formula  case  theory  remark  smallest bonded Zn–O distance [angstrom]  maximum Zn–O bond length [angstrom]  smallest bonded Zn–F distance [angstrom]  maximum Zn–F bond length [angstrom]  surface–adsorbate Zn–Cl bond length [angstrom]
fluorinated wurtzite ZnO(10-10) with 11.9 F per nm²  surface Zn atom (bonded to 2 O and 2 F, and to Cl of the adsorbate; 2.6 Å below the adsorbate-free surface's top heavy atom) beside intact adsorbed MoO2Cl2, coverage = 0.75/nm2  r2SCAN+rVV10  the surface is metastable, as it has a lower form; partly dissociated, with a bond stretched by over 18%; at best metastable, as a reacted form is lower; a bond of the surface opens  1.93  1.98  2.00  2.05  2.55